crystal & space group & case & theory & WF [eV] \\
\hline
Ge2 W1 & Pnma & (001)-oriented surface, outermost layer Ge, subsurface Ge & r2SCAN & 4.7 \\
Fe1 Ge1 Mn1 Ti1 & F$\bar{4}$3m & (100)-oriented surface, outermost layer MnFe, subsurface TiGe & r2SCAN & 3.7 \\